First-principles data

Formula  Symmetry  Theory  Remark  Bulk modulus [GPa]
Au2CdSiSe2Te2  C2, #5  DFT (PBEsol)  -  33
ZrRuAg2  P4/mmm, #123  PET-OMat-S (machine-learned potential)  -  145
HfWN2  P-6m2  DFT (PBEsol)  -  272
HfTaAl2  Cmmm, #65  SevenNet-0 (machine-learned potential)  doubtful: it relaxed to a cell whose proportions differ from the given one's by over 8%  133
Y3CdAl3Ge2  P-62m, #189  DFT (PBEsol)  -  83
Ga2SiS  I-42d, #122  PET-OMAD-S+D3(BJ) (machine-learned potential)  -  68
BaPb3Ga4O10  P1, #1  SevenNet-0 (machine-learned potential)  -  55
TiTaCu  P4/nmm  DFT (PBEsol)  -  162
Ag3Al5  Cmm2, #35  PET-MAD-S 1.6 (machine-learned potential)  -  93
ZnLa2SiO6  R-3  DFT (PBEsol)  -  182
CaAgZnSi2  I-4m2  DFT (PBEsol)  -  84
Sr2AgAs  Fm-3m, #225  BEEF-vdW  -  34
Cd3Al2GaSb3Te3  Cm, #8  DFT (PBEsol)  -  47
Ba4In2AlGaO10  Imm2, #44  DFT (PBEsol)  -  110
ZrAuCu  I4mm, #107  r2SCAN meta-GGA  -  148
In2Ga3AlSb6  P3m1, #156  DFT (PBEsol)  -  47
Sn3Si4  R-3m, #166  DFT (PBEsol)  -  64
In3PAsSb  Cm  DFT (PBEsol)  -  54
Hf2V3Pt  R-3m, #166  MACE-MPA-0 (machine-learned potential)  -  171
Ga3AlN3P  P3m1  MACE-MPA-0 (machine-learned potential)  -  117
Sn3GeRuP4  P1, #1  PET-MAD-S 1.6 (machine-learned potential)  -  91
Zr3CoNi2Si3  P-62m, #189  DFT (PBEsol)  -  179
BaCu2  Fd-3m  PET-OMAD-S (machine-learned potential)  -  46
LiCu3O2  P2, #3  MACE-MPA-0+D3(BJ) (machine-learned potential)  -  94
AgCu2Al  P4/mmm, #123  DFT (PBEsol)  -  137
W4CuAl5  P4/mmm, #123  DFT (PBEsol)  -  164
SrCaCd  P4/nmm  PET-MAD-S 1.6 (machine-learned potential)  -  21
CuAl5  Pmmm, #47  DFT (PBEsol)  -  94
Cs2MgSiTe4  I-42m, #121  DFT (PBEsol)  -  17
MgTiAuPd  F-43m  DFT (PBEsol)  -  137
SrMg4AsP7  P1, #1  PET-OMAD-S (machine-learned potential)  -  58
Hg4S3Te  Cm, #8  PET-OMat-S (machine-learned potential)  -  42